DFT results

Task: estimate the PBEsol on HSE06 geometries result for the complex formed by hydrogen in an interstitial position and magnesium substituting for aluminum (H(i)–Mg(Al)) in corundum (Al2O3) (charge -1, spin 1/2, about C3 symmetry, nucleus: Al with 6 O at 1.83 to 2.02 Å, 3.65 Å from the atom with the most spin, mean of 3 alike) (remark: this charge is never the stable one).
Answer: e²qQ/h of ²⁷Al 2.12 MHz and spin density integrated over the atom's Voronoi cell 0.002 electrons

Q: What does PBEsol on HSE06 geometries give for the complex formed by the aluminum vacancy and oxygen substituting for nitrogen (V(Al)–O(N)) in AlN (charge +1, spin 3/2, about Cs symmetry, nucleus: Al with 4 N at 1.87 to 1.88 Å, 1.88 Å from the atom with the most spin, mean of 2 alike, the lower in isotropic coupling's size of 2 such) (remark: a state with opposed spins is lower; the ground state is unsure)?
A: The e²qQ/h of ²⁷Al is -2.98 MHz and the spin density integrated over the atom's Voronoi cell is 0.003 electrons.